## BN (F-43m), C on B's site next to interstitial H, charge -1, spin 1/2, about Cs symmetry, nucleus: B with 4 N at 1.53 to 1.57 Å, 2.21 Å from the atom with the most spin, mean of 2 alike
DFT-HSE06 results
remark: this charge is never the stable one; in a test radical the isotropic part was over 25% off the all-electron value
isotropic ¹¹B hyperfine coupling a: 6.26 MHz
axial ¹¹B hyperfine coupling b (A∥ = a + 2b): 1.31 MHz

## wurtzite GaN (P63mc), B on Ga's site next to interstitial Be, charge +1, spin 1/2, about Cs symmetry, nucleus: B with 3 N at 1.51 to 1.65 Å and 1 Be at 1.89 Å, part of the defect and with the most spin
DFT-HSE06 results
remark: this charge is never the stable one; in a test radical the isotropic part was over 25% off the all-electron value
isotropic ¹¹B hyperfine coupling a: 238 MHz
axial ¹¹B hyperfine coupling b (A∥ = a + 2b): 33.5 MHz

## beta-carborundum, boron on the carbon site next to phosphorus on the silicon site, 3C polytype, charge +1, spin 1/2, about Cs symmetry, nucleus: B with 1 P at 1.86 Å and 3 Si at 1.95 to 2.02 Å, part of the defect and with the most spin
DFT-HSE06 results
remark: probably depends on the cell's size; in a test radical the isotropic part was over 25% off the all-electron value
isotropic ¹¹B hyperfine coupling a: 10.6 MHz
axial ¹¹B hyperfine coupling b (A∥ = a + 2b): 22.5 MHz